| Crystal | Symmetry | Theory | Calculated band gap Eg [eV] |
|---|---|---|---|
| Ta₂V₃CN₄ | P3m1 | HSE06 hybrid DFT | 0.00 |